Computed values

PBE0-D3(BJ)//ωB97X-D3(BJ) predicts that the gas-phase dissociation Htfac → CF3C(OH)CHCO + CH3 (parent molecule: trifluoroacetylacetone (enol)) (remark: not checked against measurements) has a bond dissociation energy D_0 of 3.82 eV.
ωB97M-V//ωB97X-D3(BJ) predicts that the gas-phase dissociation PCl2(OtBu) → PCl2 + OtBu (remark: not checked against measurements) has a bond dissociation energy D_0 of 3.72 eV.
r2SCAN-D4//ωB97X-D3(BJ) gives gas-phase TiOBr fragmenting into TiBr and atomic oxygen (remark: not checked against measurements) a bond dissociation energy D_0 of 7.08 eV.
r2SCAN-D4//ωB97X-D3(BJ) gives the gas-phase dissociation La(tBu)Cl2 → La(tBu)Cl + Cl (remark: not checked against measurements) a bond dissociation energy D_0 of 5.34 eV.
CCSD(T)//ωB97X-D3(BJ) predicts that SrCl → Sr + Cl (gas phase) (remark: not checked against measurements) has a bond dissociation energy D_0 of 4.16 eV.
PBE0-D3(BJ)//ωB97X-D3(BJ) predicts that the gas-phase dissociation GeMe3(NMe2) → GeMe3 + NMe2 (remark: not checked against measurements) has a bond dissociation energy D_0 of 3.08 eV.
ωB97M-V//ωB97X-D3(BJ) gives the gas-phase dissociation SnMe3(NHtBu) → SnMe3 + NHtBu (remark: not checked against measurements) a bond dissociation energy D_0 of 3.08 eV.
r2SCAN-D4//ωB97X-D3(BJ) gives the gas-phase dissociation MeOCH2CH2OMe → CH2OMe + CH2OMe (parent molecule: 1,2-dimethoxyethane) (remark: not checked against measurements) a bond dissociation energy D_0 of 3.14 eV.